First-principles data

We ran LDA on AlB2-type Zn2Sc (biaxially strained by -2% in the (0001) plane) and found that its electronic density of states near the Fermi level (within about 0.2 eV) is 0.698 states/eV per atom, its average band velocity magnitude at EF is 4.568 10⁵ m/s, its E(ε) − E(0) is 9.742 meV atom⁻¹ and its ⟨σ∥⟩ (tension positive) is -5.327 GPa.
When Ba2CaNbO6 [C2/m] (-4.5% uniaxial strain along [100]) is calculated with HISS, the electronic density of states near the Fermi level (within about 0.2 eV) is 0.488 states/eV per atom, the E(ε) − E(0) is 8.739 meV atom⁻¹ and the σ_uniaxial (tensile > 0) is -5.835 GPa.
When tetragonal CrAsSiO [#129] is calculated with LDA (remark: doubtful), the electronic density of states near the Fermi level (within about 0.2 eV) is 0.307 states/eV per atom.
We ran HSE06 on tetragonal FeLa3Ge [#99] and found that its electronic density of states near the Fermi level (within about 0.2 eV) is 0.378 states/eV per atom.
We ran HSEsol on cubic GaCo2Ge [#225] (+4.5% equibiaxial strain in (001), other strain components zero) and found that its electronic density of states near the Fermi level (within about 0.2 eV) is 0.275 states/eV per atom, its spin polarization P close to the Fermi level is -24.88 %, its largest on-site spin moment is 1.122 Bohr magnetons, its E(ε) − E(0) is 52.06 meV atom⁻¹ and its ⟨σ∥⟩ (tension positive) is 14.58 GPa.
We ran r2SCAN+SOC on orthorhombic MoHf3 [#71] (constrained to the Ti3Mo lattice) and found that its electronic density of states near the Fermi level (within about 0.2 eV) is 0.967 states/eV per atom and its average band velocity magnitude at EF is 4.247 10⁵ m/s.
When cubic Y3MgN [#221] (biaxially strained by +3% in the (001) plane) is calculated with r2SCAN (remark: doubtful: the average over energy may be far from the value at the Fermi level itself, and can even change the other way), the electronic density of states near the Fermi level (within about 0.2 eV) is 0.760 states/eV per atom.
We ran r2SCAN+rVV10 on monoclinic NiMg2N2 [#12] (biaxially strained by +3% in the (001) plane) and found that its electronic density of states near the Fermi level (within about 0.2 eV) is 0.131 states/eV per atom, its E(ε) − E(0) is 16.29 meV atom⁻¹ and its ⟨σ∥⟩ (tension positive) is 7.035 GPa.
We ran HSE06 on orthorhombic Al2MoW [#65] and found that its electronic density of states near the Fermi level (within about 0.2 eV) is 0.460 states/eV per atom and its average band velocity magnitude at EF is 8.128 10⁵ m/s.
We ran r2SCAN+rVV10 on tetragonal AuNiSr4 [#123] and found that its electronic density of states near the Fermi level (within about 0.2 eV) is 0.648 states/eV per atom.
When orthorhombic Ti3VC4 [#65] is calculated with LDA+SOC, the electronic density of states near the Fermi level (within about 0.2 eV) is 0.329 states/eV per atom.
When tetragonal GaMoTa2 [#123] is calculated with PBEsol, the electronic density of states near the Fermi level (within about 0.2 eV) is 0.616 states/eV per atom, the Voigt–Reuss–Hill shear modulus is 89.27 GPa, the E_Hill is 234.6 GPa, the C11 is 293.7 GPa, the C12 is 180.7 GPa and the C13 is 155.2 GPa.
When rocksalt TiN [#225] (biaxially strained by +1.2% in the (111) plane) is calculated with r2SCAN, the electronic density of states near the Fermi level (within about 0.2 eV) is 0.419 states/eV per atom, the average band velocity magnitude at EF is 7.081 10⁵ m/s, the unscreened plasma energy averaged over polarisation directions is 7.726 eV, the unscreened plasma energy in the basal plane is 7.671 eV, the ωp ∥ c is 7.835 eV and the direction-averaged resistivity scaling figure of merit (ρ0λ) is 6.111 10⁻¹⁶ Ω m². In experiments on unstrained TiN (Fm-3m), the plasma energy is 7 eV.
We ran HSE06 on LaY2In [Pmm2] and found that its electronic density of states near the Fermi level (within about 0.2 eV) is 1.009 states/eV per atom and its average band velocity magnitude at EF is 2.825 10⁵ m/s.
When tetragonal NiPt2Ru3 [#123] (biaxially strained by +1.5% in the (100) plane) is calculated with WC, the electronic density of states near the Fermi level (within about 0.2 eV) is 1.367 states/eV per atom.
When tetragonal Al4Co [#87] is calculated with HSE06, the electronic density of states near the Fermi level (within about 0.2 eV) is 0.314 states/eV per atom.
We ran LDA+SOC on rhombohedral In3As2 [#166] and found that its electronic density of states near the Fermi level (within about 0.2 eV) is 0.382 states/eV per atom.
When orthorhombic Au2Nb5Ta3 [#38] (at 4 GPa) is calculated with HSE06, the electronic density of states near the Fermi level (within about 0.2 eV) is 0.687 states/eV per atom.
We ran r2SCAN on tetragonal ReW2Ta2 [#107] and found that its electronic density of states near the Fermi level (within about 0.2 eV) is 0.331 states/eV per atom.
We ran r2SCAN on MnAl [Pm-3m] (-1.6% biaxial strain in the (110) plane) and found that its electronic density of states near the Fermi level (within about 0.2 eV) is 0.523 states/eV per atom, its average band velocity magnitude at EF is 5.449 10⁵ m/s, its spin polarization P close to the Fermi level is -38.44 %, its largest on-site spin moment is 3.306 Bohr magnetons and its ⟨σ∥⟩ (tension positive) is -3.737 GPa. In the lab, unstrained MnAl (τ, P4/mmm) shows an ordered moment of 1.94 μB (for Mn).
We ran r2SCAN on cubic CrMoV2 [#225] (uniaxial ε_[110] = +1.5%, ε⊥ = 0) and found that its electronic density of states near the Fermi level (within about 0.2 eV) is 0.867 states/eV per atom and its average band velocity magnitude at EF is 4.970 10⁵ m/s.
When orthorhombic InNb3 [#63] is calculated with r2SCAN, the electronic density of states near the Fermi level (within about 0.2 eV) is 0.648 states/eV per atom and the relative total energy (P4/mmm phase taken as zero) is 9.32 meV atom⁻¹.
When VNb2N3 [Cm] is calculated with BEEF-vdW, the electronic density of states near the Fermi level (within about 0.2 eV) is 0.160 states/eV per atom.
When orthorhombic Ni5Ir [#65] (-2.25% equibiaxial strain in (010), other strain components zero) is calculated with PBEsol, the electronic density of states near the Fermi level (within about 0.2 eV) is 1.758 states/eV per atom, the spin polarization P close to the Fermi level is -19.90 %, the largest on-site spin moment is 0.443 Bohr magnetons, the E(ε) − E(0) is 19.99 meV atom⁻¹ and the ⟨σ∥⟩ (tension positive) is -13.45 GPa.